At the HISS level, Al substituting for W in WP2 [C2/m] (1 in 12) shows a DOS within ~0.4 eV of E<sub>F</sub> of 0.180 states/eV per atom.

At the HSE06 level, the (010) surface of In2ZrF6 [C2/m] (15.5 Å film) shows an electron affinity χ of 3.06 eV.

According to HSE06, La substituting for Sr in Sr2NiTaO6 [I4/m] (1 in 8) (remark: doubtful: it includes the strain energy of another functional's geometry) has a substitution energy of -3.88 eV.

At the MACE-MPA-0 (machine-learned potential) level, monoclinic ordered Hf<sub>0.5</sub>Ti<sub>0.5</sub>Ni(010) [P2<sub>1</sub>/m] (7.9 Å slab) shows a surface energy γ of 1.89 J/m2.

At the PET-MAD-S 1.6 (machine-learned potential) level, Sb substituting for Ge in Pd7InGe2 [Fmmm] (1 in 6) shows a substitution energy of 0.43 eV.

At the vdW-DF2 level, the (001) surface of Ti2TaMo6 [C2/m] (8.2 Å film) shows a work function of 4.06 eV.

According to PET-OMat-S (machine-learned potential), hexagonal Bi<sub>2</sub>FeZr<sub>3</sub>Hf<sub>3</sub> [P-62m] has a G<sub>Hill</sub> of 50.49 GPa, a Young's modulus (Voigt–Reuss–Hill average) of 129.9 GPa, a c<sub>11</sub> of 160.8 GPa, a c<sub>12</sub> of 76.64 GPa, a c<sub>13</sub> of 70.75 GPa and a c<sub>33</sub> of 155.6 GPa.

According to r2SCAN, tetragonal CrV<sub>3</sub> [P4/mmm] has a lattice parameter a of 2.927 Å, a c-axis length of 5.935 Å, a crystal density of 6.689 g/cm3, a mean nearest-neighbour distance of 2.530 Å and a minimum nearest-neighbour distance of 2.512 Å.

According to HSE06, a (110) surface slab of PtTi (approx. thickness 8 Å, Au instead of the outermost Pt) has a computed electronic band gap of 0.00 eV.

At the r2SCAN+D3(BJ)-ATM level, Zn on the B site in monoclinic SrB<sub>2</sub>F<sub>8</sub> [C2/m] (1 in every 8 substituted) shows a cell spin magnetic moment of 1 Bohr magnetons and a largest on-site spin moment of 0.213 Bohr magnetons.

At the OFR2 level, S on the O site (site 4 of 4) in monoclinic BaH<sub>2</sub>O<sub>7</sub>Br<sub>2</sub> [C2/c] (1 in every 14 substituted) shows a substitution energy of 1.92 eV.

According to sX-LDA, the (10-10) surface of CsMgI3 [P63/mmc] (7.0 Å film) has a computed electronic band gap of 4.04 eV. Experimentally, bulk CsMgI3 (CsNiCl3 type, P63/mmc) has a band gap of 4.8 eV (approximate value).

According to LAK, a neutral Ba vacancy (3-fold site) in monoclinic Ba<sub>2</sub>GeNAs [P2<sub>1</sub>/m] (40-atom simulation cell) has a computed gap between the highest occupied and lowest unoccupied levels of 0.000 eV.

At the HLE17 level, monoclinic ordered AgBS<sub>0.5</sub>Se<sub>1.5</sub> [C2] shows a computed electronic band gap of 2.58 eV.

According to HSE12, the (001) surface of Ta3Nb8 [C2/m] (18.6 Å film) has a computed electronic band gap of 0.00 eV.

According to r2SCAN, tetragonal InV<sub>2</sub>(100) [I4/mmm] (4.7 Å slab) has a DOS within ~0.2 eV of E<sub>F</sub> of 0.811 states/eV per atom.

At the r2SCAN level, hexagonal SnCa<sub>3</sub>(0001) [P6<sub>3</sub>/mmc] (5.6 Å slab) shows a computed electronic band gap of 0.00 eV.

At the PBEsol level, a neutral vanadium vacancy in tetragonal Mo<sub>5</sub>VTi<sub>2</sub> [I4/mmm] (32-atom simulation cell) shows a DOS within ~0.4 eV of E<sub>F</sub> of 0.983 states/eV per atom.

At the HSE06 level, rhombohedral Sn<sub>2</sub>Mg<sub>2</sub>Ca<sub>2</sub>Ba [R-3m] shows a DOS within ~0.4 eV of E<sub>F</sub> of 0.188 states/eV per atom.

According to PBEsol, cubic GaCoMo [F-43m] has a bulk modulus of 204 GPa.

According to r2SCAN+rVV10, Nb on the Sn site (site 2 of 3) in trigonal ordered Sn<sub>0.75</sub>Ge<sub>0.25</sub>S<sub>0.75</sub>Se<sub>1.25</sub> [P3m1] (1 in every 12 substituted) has a substitution energy of -1.37 eV.

At the HSE06 level, a neutral Ar interstitial in YZrZn [Cmcm] (36-atom cell) shows a DOS within ~0.4 eV of E<sub>F</sub> of 0.550 states/eV per atom.

According to HSE06, As on the S site (next to 2 Hg and 2 Zn) in tetragonal ordered Cd<sub>0.4</sub>Hg<sub>0.4</sub>Zn<sub>0.2</sub>S [I-4m2] (20% As doping) (remark: doubtful) has a cell spin magnetic moment of 0.333 Bohr magnetons and a largest on-site spin moment of 0.154 Bohr magnetons.

At the r2SCAN+D3(BJ) level, tetragonal YBa<sub>2</sub>O<sub>3</sub>F [P4/nmm] shows a m<sub>e</sub>* of 0.68 m_e.

At the B1WC level, NaLuO2 [I41/amd] shows a computed electronic band gap of 5.27 eV.

At the PBEsol+DMFT level, full-Heusler Co<sub>2</sub>FeGe shows a largest long-lived d-shell local moment in the paramagnetic state of 2.576 Bohr magnetons and a largest unscreened (instantaneous) d-shell local moment of 2.762 Bohr magnetons.

At the HSE06 level, Y on the Nb site in zeta-Nb<sub>2</sub>O<sub>5</sub> (12.5% Y doping) (remark: doubtful: the cells may be in different spin or electronic states, so their differences needn't come from the stated change) shows a computed maximum gap around the Fermi energy of 1.633 eV and a computed gap between the highest occupied and lowest unoccupied levels of 0.507 eV. When undoped Nb2O5 (phase not stated) is measured, the band gap is 3.48 eV.

According to r2SCAN, orthorhombic Ag<sub>3</sub>Au<sub>3</sub>Mg<sub>2</sub> [Immm] has a volume of 17.5 Å³/atom.

At the r2SCAN level, orthorhombic Rh<sub>3</sub>Mn<sub>2</sub>Ge [Cmmm] (remark: without LO-TO splitting) shows a top zone-centre optical mode of 273 cm⁻¹.

At the HSE06 level, orthorhombic BiPdCa(100) [Pnma] (3.7 Å slab) shows a computed electronic band gap of 0.00 eV.

According to PBEsol, a (11-20) surface slab of ordered Sc<sub>2</sub>In<sub>0.5</sub>Al<sub>0.5</sub> (thickness: approx. 7 Å) has a work function of 3.88 eV.

According to PBEsol, tetragonal MoTa<sub>5</sub>(110) [P4/mmm] (9.2 Å slab) has a surface energy γ of 2.68 J/m2.